First-principles data

Task: estimate the GW (G0W0@PBE) result for SnSiO4 [#65].
Answer: calculated smallest direct gap 4.394 eV

Q: What does GGA-PBEsol give for MnCdTe2 [#160] (at 0.5 GPa) (remark: not the ground state)?
A: The lattice constant a is 4.507 Å, the lattice constant c is 21.76 Å, the density is 5.500 g/cm³, the mean distance to the nearest neighbour is 2.713 Å, the shortest distance from Te to its first shell of neighbours is 2.673 Å and the longest distance from Te to its first shell of neighbours is 2.800 Å.

Task: estimate the PET-MAD-S 1.6+D3(BJ) (machine-learned potential) result for GaAl4As5 [#44] (-0.5% uniaxial strain along [001]).
Answer: volume 23 Å³ per atom

Task: estimate the r²SCAN result for Pt2Si3 [#194] (+2.4% biaxial strain in the (0001) plane).
Answer: lowest optical phonon at the zone centre (negative if imaginary) -34.91 cm⁻¹

Task: estimate the GGA-PBEsol result for Na5LiSe6 [P-62m] (remark: doubtful: the k-mesh, or the interpolation on it, may be too coarse).
Answer: density of states within about 0.4 eV of the Fermi level 0.288 states/eV per atom

Q: What does SCAN give for Na6CS [#187]?
A: The density of states within about 0.2 eV of the Fermi level is 0.191 states/eV per atom.

Q: What does DFT-LDA give for Ge9Si [#160] (-3.6% biaxial strain in the (0001) plane, other dimensions held)?
A: The calculated band gap is 0.2 eV.

Task: estimate the GGA-PBEsol result for TiTaNbN3 [#5].
Answer: density of states within about 0.4 eV of the Fermi level 0.414 states/eV per atom